Computed values

Calculations on Cs2TeF6 (Fm-3m) with hybrid DFT (HSE06) yield an atomic volume of 23.9 Å3/atom.
Calculations on MgCrAs (P4/nmm) with r²SCAN linear response yield a θ_CW (linear response) of -1493 K.